Computed values

Within r²SCAN+rVV10, Fm$\bar{3}$m Cu(100) deposited on P2$_{1}$2$_{1}$2 Pd$_{7}$Se$_{4}$(010) is found to have a separation work of 2.64 J m⁻², a shortest distance across the interface of 2.48 Å and a contact potential of -0.390 eV.
Within r²SCAN+rVV10 with HSE06 band edges, P-3m1 TiSe2(0001) on Pmc21 AlGaN2(010) [wurtzite (10-10)] (remark: this method failed a lab check: a barrier's change between two metals on one substrate) is found to have an electron Schottky barrier of 2.95 eV and a hole Schottky barrier of 1.44 eV.